Simulation summary

Within LC-ωPBE, full-Heusler AlFe2Nb (-1% isotropic strain within the (110) plane) is found to have a volume of 12.0 Å³/atom.
the La-Pd-Al compound LaPd2Al (space group Pmmn) (in the unit cell of SrPd2Al) was studied in DFT-PBEsol, where its e-ph coupling constant equals 0.399 and its mean free path of electrons at 300 K equals 5.813 nm.
Nb6VPt (space group Pm-3) was studied in LAK, where its volume equals 17.9 Å³/atom.
the Ni-Cu-Al compound NiCu2Al (space group F-43m) (in the unit cell of PtCu2Al) was studied in vdW-DF-C09, where its net magnetic moment μ equals 0.00 μ_B/atom.
gallium aluminum arsenide (GaAl4As5) (space group R3m) was studied in DFT-PBEsol, where its theoretical E_g^dir equals 1.230 eV.
Within MACE-MPA-0 (machine-learned potential), the Sc-Cu-Zn compound Sc3Cu2Zn (space group P4/mmm) (uniaxially strained by +1% along [110], zero transverse strain) (remark: without LO-TO splitting) is found to have a highest optical phonon frequency at Γ of 166 1/cm.
V2O2IBr3 (space group P1) was studied in DFT-r2SCAN, where its net magnetic moment μ equals 0.25 μ_B/atom.
zirconium molybdenum silicide (ZrMoSi6) (space group P4/mmm) was studied in PBEsol+DMFT, where its maximum PM-phase persistent d-shell moment equals 0.261 Bohr magnetons, its largest equal-time local magnetic moment of any d shell equals 1.726 Bohr magnetons and its quasiparticle mass enhancement factor m*/m_b equals 1.113.
Within DFT-PBEsol, In6P2As3Sb (space group P3m1) is found to have a compression modulus of 56 GPa.
CdHOBr (space group P63mc) was studied in HLE16, where its average high-frequency dielectric constant equals 3.102, its long-wavelength index of refraction (isotropic average) equals 1.761 and its signed birefringence (n_ε − n_ω) equals -0.059.
CdAu2SiTe4 (space group I-42m) was studied in DFT-PBEsol, where its lowest Γ-point phonon frequency excluding acoustic modes (imaginary reported as negative) equals 17.13 1/cm.
BiCaAsO6 (space group P312) ((11-20) biaxial strain, ε_∥ = +1%, ε_⊥ = 0) was studied in RS-DDH, where its theoretical band gap equals 3.89 eV.